DFT results

At the TASK level, AgAsF₄ [P4/mmm] shows an electron effective mass of 0.55 electron masses.